a-InGaZnO₄ obtained at a quenching rate of 3 K ps⁻¹, Ga atom (bonded to 5 O; 2.74 Å from the defect) at interstitial H (charge +1; as a hydroxyl; nearest metals In at 2.3 Å, Zn at 2.4 Å, Zn at 2.4 Å, Ga at 2.7 Å and In at 2.8 Å) by HSE06 on r2SCAN geometries (remark: such values missed their lab check; a learned potential made the glass; includes a lasting rearrangement of the glass) → nuclear quadrupole coupling constant C_Q of ⁷¹Ga -7.5 MHz